Simulation summary

a shorted capacitor of tetragonal (P4mm) PbTiO3 (001) between Pt(001) electrodes (17 cation planes thick, ending in PbO, fcc Pt strained to fit the film, abrupt single-domain model, with Ba in place of all the outermost cations at its top interface, polarized toward the top interface, planes counted from the interface that the polarization points away from) was studied in r2SCAN+rVV10 (remark: not checked against measurements), where its avg. cation Bader charge, cation plane no. 13 equals 1.43 e, its avg. cation Bader charge, cation plane no. 14 equals 2.31 e, its avg. cation Bader charge, cation plane no. 15 equals 1.43 e, its avg. cation Bader charge, cation plane no. 16 equals 2.28 e and its avg. cation Bader charge, cation plane no. 17 equals 1.52 e.